Relaxed structures from a DFT study of an ordered monolayer of the alkene C8H8 (Ge-H* + R-CH=CH2 → Ge-CH2CH2R*, R = phenyl) on Ge(111), with one H on each top Ge atom

They can include metastable forms, forms that only their symmetry keeps from distorting, and reference structures, such as a clean host or a free molecule. Many lattices were held, and may come from another functional. Learned potentials proposed many of the starting structures, and made any amorphous part.

A slab (16 C, 18 Ge and 22 H atoms), relaxed in rev-vdW-DF2 with the first 9 atoms held:
56
Lattice="-5.9999 3.464 0 -5.9999 -3.464 0 0 0 36" pbc="T T F"
H -8 0 1
H -4 0 1
H 0 0 1
Ge -8 0 2.541
Ge -4 0 2.541
Ge 0 0 2.541
Ge -6 -1.155 3.358
Ge -2 -1.155 3.358
Ge -4 2.309 3.358
Ge -6.006 -1.152 5.814
Ge -1.993 -1.151 5.821
Ge -4.003 2.301 5.812
Ge -10.001 1.15 6.621
Ge -8.002 -2.302 6.669
Ge -5.997 1.149 6.674
Ge -9.991 1.144 9.065
Ge -5.997 1.127 9.143
Ge -2.015 1.16 9.135
Ge -11.996 0.001 9.889
Ge -3.988 -0.043 9.94
Ge -8.02 0.009 9.96
H -5.988 -3.42 11.454
C -3.884 -0.14 11.94
C -8.088 0.243 11.954
H -7.626 1.232 12.116
H -4.114 2 12.147
H -2.812 -0.235 12.192
H -9.147 0.344 12.248
H -4.368 -1.08 12.255
H -6.372 -1.002 12.378
H -5.588 1.102 12.385
H -7.901 -1.81 12.608
C -4.507 1.079 12.611
C -7.394 -0.843 12.768
H -10.699 -0.146 14.098
C -4.331 1.188 14.111
H -7.674 1.537 14.212
C -7.311 -0.6 14.264
H -3.936 -0.911 14.478
H -6.938 -2.689 14.68
C -4.49 2.44 14.721
C -7.47 0.665 14.84
C -4.058 0.081 14.922
C -7.047 -1.687 15.11
C -10.384 -0.877 16.102
C -7.367 0.841 16.221
C -3.959 0.223 16.307
C -6.948 -1.516 16.489
H -10.495 0.113 16.551
H -7.481 1.842 16.645
H -3.76 -0.656 16.926
C -4.116 1.475 16.9
H -6.757 -2.381 17.13
C -7.108 -0.248 17.051
H -4.026 1.586 17.984
H -7.027 -0.11 18.132

A slab (16 C, 18 Ge and 22 H atoms), relaxed in rev-vdW-DF2 with the first 9 atoms held:
56
Lattice="-5.9999 3.464 0 -5.9999 -3.464 0 0 0 36" pbc="T T F"
H -8 0 1
H -4 0 1
H 0 0 1
Ge -8 0 2.541
Ge -4 0 2.541
Ge 0 0 2.541
Ge -6 -1.155 3.358
Ge -2 -1.155 3.358
Ge -4 2.309 3.358
Ge -5.991 -1.147 5.814
Ge -7.991 2.294 5.824
Ge -4.013 2.314 5.812
Ge -8.004 -2.306 6.596
Ge -4.002 -2.309 6.667
Ge -5.988 1.147 6.705
Ge -2.045 1.172 9.026
Ge -4.02 -2.292 9.131
Ge -6.006 1.144 9.193
Ge -8.029 -0.018 9.938
Ge -0.067 0.033 9.879
Ge -3.963 0.005 9.988
H -0.187 0.09 11.438
C -8.056 -0.14 11.939
C -3.475 -0.101 11.942
H -10.031 -1.021 11.975
H -2.862 -1.014 11.989
H -2.789 0.735 12.148
H -7.468 -1.038 12.191
H -10.023 0.704 12.202
H -7.51 0.725 12.354
C -9.477 -0.211 12.486
H -5.296 -0.972 12.707
H -5.225 0.777 12.871
C -4.61 -0.138 12.957
H -5.639 -3.091 13.996
H -2.176 -1.006 14.041
C -9.611 -0.381 13.985
H -7.63 -1.183 14.327
C -4.191 -0.291 14.41
C -10.814 -0.012 14.608
C -8.573 -0.87 14.783
C -2.932 -0.771 14.796
H -6.1 0.411 15.132
C -5.121 0.009 15.413
C -10.958 -0.091 15.99
C -2.625 -0.967 16.143
C -8.714 -0.952 16.17
H -7.644 2.101 16.419
H -5.891 -3.229 16.456
H -7.886 -1.332 16.775
C -9.902 -0.554 16.777
C -4.817 -0.183 16.759
C -3.566 -0.677 17.13
H -5.56 0.067 17.523
H -10.009 -0.605 17.863
H -3.325 -0.837 18.185

A slab (16 C, 18 Ge and 22 H atoms), relaxed in rev-vdW-DF2 with the first 9 atoms held:
56
Lattice="-5.9999 3.464 0 -5.9999 -3.464 0 0 0 36" pbc="T T F"
H -8 0 1
H -4 0 1
H 0 0 1
Ge -8 0 2.541
Ge -4 0 2.541
Ge 0 0 2.541
Ge -6 -1.155 3.358
Ge -2 -1.155 3.358
Ge -4 2.309 3.358
Ge -6.015 -1.146 5.813
Ge -7.981 2.306 5.815
Ge -4.01 2.294 5.819
Ge -4.002 -2.303 6.585
Ge -5.997 1.143 6.719
Ge -2.006 1.15 6.662
Ge -3.976 -2.241 9.01
Ge -8.007 -2.275 9.126
Ge -5.993 1.163 9.218
Ge -5.955 -3.402 9.863
Ge -8.052 0.033 9.939
Ge -3.97 0.007 10.016
H -5.858 -3.371 11.426
C -8.437 -0.067 11.903
H -4.439 -1.386 12.037
H -2.745 -0.895 11.977
C -3.774 -0.51 11.96
H -9.435 0.377 12.021
H -8.541 -1.137 12.125
H -7.074 1.551 12.464
H -1.293 0.741 12.699
H -6.502 -0.072 12.782
C -7.406 0.558 12.83
H -4.31 1.431 12.841
C -4.016 0.412 13.167
H -4.882 0.035 13.728
C -1.56 0.783 13.759
H -9.793 -0.13 14.093
C -2.88 0.541 14.159
C -7.807 0.698 14.289
H -5.559 -2.132 14.358
C -6.577 -2.35 14.691
C -9.053 0.294 14.775
H -5.924 1.605 14.845
C -6.885 1.231 15.206
C -3.165 0.54 15.53
H -4.181 0.308 15.866
C -6.895 -2.276 16.048
C -9.36 0.388 16.136
H -10.334 0.04 16.489
C -2.185 0.867 16.466
C -7.18 1.309 16.564
H -6.137 -1.976 16.776
C -8.423 0.882 17.039
H -6.441 1.723 17.255
H -2.438 0.886 17.529
H -8.658 0.941 18.104

A slab (16 C, 24 Ge and 24 H atoms), relaxed in rev-vdW-DF2 with the first 12 atoms held:
64
Lattice="-7.9998 0 0 0 -6.9281 0 0 0 36" pbc="T T F"
H -6 -3.464 1
H -2 -3.464 1
H -4 0 1
H 0 0 1
Ge -6 -3.464 2.541
Ge -2 -3.464 2.541
Ge -4 0 2.541
Ge 0 0 2.541
Ge -4 -4.619 3.358
Ge 0 -4.619 3.358
Ge -6 -1.155 3.358
Ge -2 -1.155 3.358
Ge -7.999 -4.622 5.82
Ge -4.002 -4.624 5.817
Ge -5.999 -1.162 5.817
Ge -2.003 -1.157 5.821
Ge -5.999 -5.788 6.66
Ge -2.001 -5.776 6.66
Ge -4.001 -2.323 6.663
Ge -0.002 -2.313 6.659
Ge -6.014 -5.815 9.121
Ge -1.986 -5.787 9.122
Ge -3.989 -2.349 9.126
Ge -0.017 -2.325 9.119
Ge -6.014 -3.5 9.897
Ge -3.989 -0.033 9.901
Ge -1.991 -3.492 9.972
Ge -0.013 -0.028 9.966
H -6.037 -3.536 11.461
H -3.972 -0.059 11.466
C -0.039 -6.795 11.961
C -1.933 -3.328 11.967
H -7.834 -5.729 12.168
H -2.089 -2.253 12.171
H -6.029 -0.652 12.235
H -3.972 -4.001 12.314
H -0.91 -3.578 12.298
H -1.065 -0.075 12.312
H -2.739 -5.237 12.629
H -7.316 -1.812 12.609
C -2.966 -4.162 12.74
C -7.025 -0.752 12.702
H -5.439 -5.766 13.799
H -4.422 -2.199 13.944
C -2.968 -3.781 14.201
C -6.934 -0.361 14.157
C -6.076 -6.25 14.548
C -3.762 -2.714 14.649
H -1.508 -5.271 14.788
H -0.413 -1.79 14.839
C -2.134 -4.435 15.119
C -7.738 -0.976 15.125
C -6.018 -5.83 15.878
C -3.727 -2.307 15.984
H -5.338 -5.023 16.163
H -4.36 -1.479 16.313
C -2.095 -4.03 16.455
C -7.683 -0.561 16.458
C -6.824 -6.452 16.837
C -2.89 -2.965 16.89
H -1.438 -4.552 17.155
H -0.315 -1.054 17.2
H -6.778 -6.132 17.88
H -2.863 -2.651 17.936

A slab (16 C, 24 Ge and 24 H atoms), relaxed in rev-vdW-DF2 with the first 12 atoms held:
64
Lattice="3.9999 6.9281 0 -7.9998 0 0 0 0 36" pbc="T T F"
H -4 0 1
H 0 0 1
H -2 3.464 1
H 2 3.464 1
Ge -4 0 2.541
Ge 0 0 2.541
Ge -2 3.464 2.541
Ge 2 3.464 2.541
Ge -4 2.309 3.358
Ge 0 2.309 3.358
Ge -2 5.773 3.358
Ge 2 5.773 3.358
Ge -4.005 2.303 5.819
Ge -0.005 2.303 5.82
Ge -1.999 5.784 5.813
Ge 2.001 5.785 5.813
Ge -3.999 4.62 6.626
Ge 0.002 4.619 6.626
Ge -6.005 1.159 6.68
Ge -2.006 1.16 6.68
Ge -3.998 4.63 9.073
Ge 0.002 4.629 9.073
Ge -5.976 1.146 9.154
Ge -1.977 1.147 9.153
Ge -1.999 3.487 9.886
Ge 2.002 3.486 9.886
Ge -3.978 6.904 9.955
Ge 0.023 6.902 9.956
H -2.004 3.575 11.448
H 1.997 3.575 11.447
C -0.121 6.81 11.949
C 3.876 6.814 11.948
H -4.264 2.052 11.962
H -0.264 2.056 11.957
H -1.147 6.451 12.144
H 2.849 6.456 12.143
H -3.436 6.035 12.321
H 0.569 6.032 12.32
C -3.872 1.242 12.605
C 0.126 1.246 12.602
H -6.785 1.428 12.662
H -2.783 1.425 12.665
H -4.5 3.583 13.78
H -0.493 3.591 13.776
C -4.476 1.433 13.981
C -0.478 1.441 13.977
C -4.74 2.735 14.433
C -0.737 2.745 14.429
H -0.595 6.262 14.495
H 3.392 6.271 14.492
C -4.793 0.359 14.822
C -0.8 0.369 14.819
C -5.311 2.96 15.685
C -1.305 2.972 15.681
H -5.523 3.982 16.011
H -1.513 3.995 16.007
C -5.366 0.581 16.077
C -1.371 0.594 16.075
C -5.628 1.881 16.513
C -1.626 1.895 16.51
H -1.62 6.659 16.716
H 2.372 6.673 16.714
H -6.096 2.051 17.485
H -2.092 2.068 17.483

A slab (24 Ge and 8 H atoms), relaxed in rev-vdW-DF2 with the first 12 atoms held:
32
Lattice="3.9999 6.9281 0 -7.9998 0 0 0 0 36" pbc="T T F"
H -4 0 1
H 0 0 1
H -2 3.464 1
H 2 3.464 1
Ge -4 0 2.541
Ge 0 0 2.541
Ge -2 3.464 2.541
Ge 2 3.464 2.541
Ge -4 2.309 3.358
Ge 0 2.309 3.358
Ge -2 5.773 3.358
Ge 2 5.773 3.358
Ge -4.001 2.308 5.817
Ge -0.004 2.312 5.816
Ge -2.003 5.775 5.816
Ge 2.001 5.772 5.816
Ge -6.003 1.157 6.656
Ge -2 1.152 6.657
Ge -3.999 4.618 6.656
Ge 0 4.622 6.655
Ge -5.998 1.16 9.116
Ge -1.994 1.159 9.117
Ge -3.995 4.621 9.116
Ge 0.004 4.627 9.114
Ge -7.995 0.002 9.92
Ge -3.996 0.007 9.921
Ge -1.994 3.469 9.918
Ge 2.002 3.47 9.919
H -3.998 0.001 11.48
H -1.993 3.467 11.478
H 1.998 3.469 11.478
H -3.998 6.923 11.478

A slab (16 C, 24 Ge and 24 H atoms), relaxed in rev-vdW-DF2 with the first 12 atoms held:
64
Lattice="-7.9998 0 0 0 -6.9281 0 0 0 36" pbc="T T F"
H -6 -3.464 1
H -2 -3.464 1
H -4 0 1
H 0 0 1
Ge -6 -3.464 2.541
Ge -2 -3.464 2.541
Ge -4 0 2.541
Ge 0 0 2.541
Ge -4 -4.619 3.358
Ge 0 -4.619 3.358
Ge -6 -1.155 3.358
Ge -2 -1.155 3.358
Ge -7.997 -4.625 5.815
Ge -4.004 -4.625 5.825
Ge -6.002 -1.162 5.826
Ge -2.006 -1.163 5.815
Ge -1.995 -5.785 6.646
Ge -6.005 -5.785 6.676
Ge -3.999 -2.32 6.674
Ge -0.01 -2.322 6.653
Ge -6.012 -5.777 9.147
Ge -1.971 -5.76 9.099
Ge -3.987 -2.313 9.144
Ge -0.03 -2.299 9.111
Ge -3.975 -6.913 9.904
Ge -6.02 -3.449 9.908
Ge -1.998 -3.482 9.985
Ge -0.007 -0.014 9.98
H -3.957 -6.9 11.47
H -6.033 -3.437 11.475
C -2.024 -3.693 11.987
C -0.021 -0.199 11.984
H -2.359 -4.731 12.165
H -7.779 -1.258 12.186
H -6.033 -6.315 12.321
H -0.982 -3.622 12.345
H -3.934 -2.708 12.308
H -1.056 -0.029 12.328
H -7.345 -5.163 12.634
C -7.047 -6.219 12.749
H -2.53 -1.694 12.689
C -2.927 -2.72 12.761
H -4.604 -4.575 13.825
H -5.477 -1.172 13.934
C -7.006 -6.594 14.211
C -3.035 -3.135 14.209
C -3.941 -4.14 14.582
C -6.15 -0.687 14.65
H -0.529 -5.176 14.82
H -1.49 -1.793 14.92
C -7.856 -5.978 15.141
C -2.2 -2.582 15.19
C -4.015 -4.587 15.901
C -6.139 -1.09 15.986
H -4.731 -5.368 16.17
H -5.46 -1.884 16.307
C -7.846 -6.376 16.48
C -2.271 -3.026 16.513
C -3.175 -4.03 16.871
C -6.989 -0.467 16.905
H -0.513 -5.883 17.192
H -1.613 -2.583 17.265
H -3.228 -4.378 17.905
H -6.98 -0.772 17.954
